Calculated properties

Nb4VRu (P4/mmm), Cu substituting for Ru, 1 in 4 | r2SCAN meta-GGA | substitution energy E_sub 1.72 eV
InCuBrI₃ (P1), cadmium-on-indium substitution, 1 in every 5 substituted | r²SCAN+SOC (remark: doubtful: it includes the strain energy of another functional's geometry) | substitution energy E_sub 0.60 eV
Ti₆Ba₂O₁₃ (C2/m), lanthanum-on-titanium substitution (site 3 of 3), 1 in every 12 substituted | PET-OMAD-S (machine-learned potential) | substitution energy E_sub 2.41 eV
C (Fd-3m), Se substituting for C, 1 in 54 | DFT (PBEsol) | substitution energy E_sub 13.77 eV
CoNa₂F₂Cl₂ (C2/m), selenium-on-chlorine substitution, 1 in every 8 substituted | DFT (PBEsol) | substitution energy E_sub 1.89 eV
In₂CdS₂Se₂ (C2), lead-on-indium substitution (site 1 of 2), 1 in every 10 substituted | PET-OMat-S (machine-learned potential) | substitution energy E_sub 1.35 eV
Pt₂Si (P31m), lead-on-platinum substitution (11-fold site), 1 in every 18 substituted | mBEEF (remark: doubtful: it includes the strain energy of another functional's geometry) | substitution energy E_sub 2.69 eV
AlZnPS (R3m), boron-on-zinc substitution, 1 in every 16 substituted | r2SCAN meta-GGA (remark: doubtful) | substitution energy E_sub 3.83 eV
Al₂Au₈Y (C2/m), lanthanum-on-yttrium substitution, 1 in every 4 substituted | r2SCAN meta-GGA | substitution energy E_sub 0.09 eV
SrGe₂O₅ (C2/c), indium-on-germanium substitution (6-fold site), 1 in every 8 substituted | HSE06 hybrid DFT (remark: doubtful: it includes the strain energy of another functional's geometry) | substitution energy E_sub 2.62 eV
RuCoSrGe₂ (I4̄m2), iridium-on-cobalt substitution, 1 in every 5 substituted | DFT-LDA (remark: doubtful: it includes the strain energy of another functional's geometry) | substitution energy E_sub -0.60 eV
In₃S₄ (P1̄), phosphorus-on-sulfur substitution (5-fold site), 1 in every 20 substituted | r2SCAN meta-GGA | substitution energy E_sub 0.72 eV